DFT results

According to PBEsol+D3(BJ), CsKAl2Te4 (C2) (remark: doubtful: it includes the strain energy of another functional's geometry) has an energy of mixing ΔE_mix (reference states: CsAlTe₂ and KAlTe₂, both in space group C2/c) of 14.02 meV atom⁻¹.